Ba2Ir2CoRhB4 (space group C222) | MACE-MPA-0 (machine-learned potential) | shear modulus (Hill average): 41.27 GPa | Young's modulus (Hill average): 106.1 GPa | highest zone-centre vibration of the computed cell: 648.8 cm⁻¹ | energy of mixing from BaIrRhB2 and BaIrCoB2 in the I-4m2 structure: -0.110 meV/atom | Poisson's ratio (Hill average): 0.285 | longitudinal speed of sound in a polycrystal: 4.124 km/s
BaBe$_{2}$P$_{2}$ (space group P-3m1) | PET-OMat-S (machine-learned potential) | formation energy: -0.59 eV per atom